Simulation summary

Q: What does HISS give for near-interfacial V_O defect with one H atom added, a-Al₂O₃ on a-SiO₂ (2.6 Å deep in a-Al₂O₃, measured from interface 1) (remark: one site in one model; a metastable level in HSE06; the passivant doesn't stay bonded at the defect; includes a wider rearrangement of the stack; its depth differs with its charge; the same calculation in HSE06 missed its lab check)?
A: The transition level above valence band of amorphous Al2O3 (+3/+2) is 5.31 eV.